| Formula | Space group | Case | Theory | Formation energy [eV] |
|---|---|---|---|---|
| TiMn2 | Fd-3m, No. 227 | neutral Ti-site vacancy (V_Ti), 24-atom host supercell, Mn-rich regime | PET-OMat-S (machine-learned potential) | 3.01 |
| TiTaSi | P31m, No. 157 | neutral antisite Ti on the Ta sublattice (Ti_Ta), 27-atom cell, chemical potentials of the pure elements | SevenNet-l3i5 (machine-learned potential) | -0.31 |